Calculated properties

r2SCAN run on Ru at the fcc Cu Σ19(331)[1-10] symmetric tilt grain boundary, Cu substitutional site, 3.3 Å off the boundary plane, 1 solute/1.11 nm² (remark: this method missed its lab check) finished: energy of the segregated solute minus that of the solute on a substitutional site in bulk Cu = 0.04 eV
PBEsol run on Ir at the coincidence interface of Cu(111) with β-Si3N4(0001), one solute atom per 0.50 nm², matched at 9:1 surface cells, rotated by 0°, Si3N4 strained by -0.3% and -0.3% (remark: not checked against measurements; an idealized interface, with no sites tried inside the Si3N4) finished: min E_seg vs. substitutional solute in bulk Cu (E_seg < 0: segregation favored) = -0.30 eV
r2SCAN run on interfacial Hf in the Cu(111)/Ta-TaN(0001) coincidence interface (Ta-terminated TaN, WC structure type), substitutional solute on the Cu sublattice at 1.1 Å from the interfacial plane, 0.66 nm² per solute, 4:3 supercell matching, rotation 30°, in-plane strain in TaN of -0.6% and -0.6% (remark: not checked against measurements; an idealized interface, with no sites tried inside the TaN) finished: energy of the segregated solute minus that of the solute on a substitutional site in bulk Cu = 0.26 eV
r2SCAN run on Mo at the coincidence interface of Cu(111) with cubic (3C) SiC(111) terminated by Si, on the most strongly compressed Cu site, 0.72 nm²/solute, 13:9 matched surface cells, rotated 13.9°, SiC strained by -1.4%/-1.4% (remark: not checked against measurements; an idealized interface, with no sites tried inside the SiC) finished: energy of the segregated solute minus that of the solute on a substitutional site in bulk Cu = -0.29 eV